Computed values

We ran r²SCAN+rVV10 shifted to the HSE06 gap on C9H7ClN2S2 (P21, no. 4) and found that its refractive index at 589 nm in a direction 21° from the a axis is 1.77, its refractive index at 589 nm at 34° to the c axis is 2.47 and its index of refraction along b at a wavelength of 589 nm is 2.78. We ran r²SCAN+rVV10 on Y5Se7 (C2/m, no. 12) and found that its dNN(Y–Se) is 2.79 Å. We ran r2SCAN on Ca3In2Sn4 (C2/m, no. 12) and found that its B0 is 41 GPa. We ran r²SCAN+U+rVV10 on LiWBr6 (C2/m, no. 12) and found that its me* (5° from [100]) is 1.2 m_0, its electron m* at 5° relative to the a–b plane normal is 10 m_0 and its electron effective mass along b is 36 m_0.